{"compound": "chalcopyrite CuBSe2", "space_group": "I-42d", "method": "DFT (PBEsol)", "formation enthalpy [eV atom⁻¹]": -0.1}
{"compound": "MoAlSb", "space_group": "I4mm", "method": "AM05", "formation enthalpy [eV atom⁻¹]": -0.1}
{"compound": "SnGe4C", "space_group": "P3m1", "method": "PET-OMAD-S (machine-learned potential)", "formation enthalpy [eV atom⁻¹]": 0.5}
{"compound": "Mg4Sn3GeP8", "space_group": "P1", "method": "DFT-LDA", "remark": "doubtful: it includes the strain energy of another functional's geometry", "formation enthalpy [eV atom⁻¹]": -0.3}